DFT results

Compound	System	Method	Bond order (Wiberg) between Ge and the ligand phenolic O	Ge–O(water) Wiberg bond order
[Ge(C6H4O2)(H2O)] dissolved in water	trigonal pyramidal, singlet, ligand bound by 2 phenolic O; ligand, in any protonation state: catecholate	ωB97M-V/SMD//B3LYP-D4 with no outer waters	0.71	0.32